gas-phase dissociative ionization e⁻ + SbMe2Ph → SbMe2 + Ph⁺ + 2 e⁻
functional: CCSD(T)//ωB97X-D3(BJ)
remark: not checked against measurements
thermochemical threshold at 0 K: 11.24 eV

transition state in the aqueous oxidation of the Si-Si bond of SiH3-SiH3 (a cluster model of silicon) by Br2, 3 further explicit waters, etchant at 1 mol/L, one-step oxidation; at this point: Si-O forms, Si-Br forms, Si-Si breaks and Br-Br breaks
functional: B3LYP-D4/C-PCM
Si-Si bond distance (bond to the leaving group): 2.458 angstrom
modulus of the imaginary frequency ωi: 91 cm^-1
d(Si–O) of the forming bond: 2.125 angstrom
angle between the forming bond and the leaving-group bond: 177 degrees

RuO2 (space group P42/mnm), Cl trapped at a vacancy of Ru, Cl next to 1 O, including the vacancy's formation, Cl taken from Cl2 gas, removed Ru referred to the pure element
functional: RPBE on rescaled r2SCAN geometries
remark: not checked against measurements; run without spin, though r2SCAN would give the crystal moments
solution energy without ZPE correction: 5.11 eV
impurity solution energy after r2SCAN zero-point correction: 5.15 eV

amorphous mixed oxide of indium, gallium and zinc in the atomic proportions 4:1:1, O atom (bonded to 4 In at 2.06 to 2.32 Å), defect-free, quenched sample 5
functional: HSE06 on r2SCAN geometries
remark: such values missed their lab check; a learned potential made the glass; the sign means little, as η is near 1
nuclear quadrupole coupling constant C_Q of ¹⁷O: 2.12 MHz